## Σ9 (114)[1-10] symmetric tilt grain boundary in fcc Cu, normal tension at 0 K with lateral dimensions held fixed, 54-site periodic bicrystal 2.5 Å wide at its narrowest, boundaries 12 Å apart
DFT-PBEsol results
remark: not checked against measurements; a lower structure of the boundary may exist; the cell's two boundaries interact; the boundary gave way in part first, so it may depend much on the loading steps
ideal tensile strength change with respect to the single crystal strained the same way in a minimal cell: -21.9 %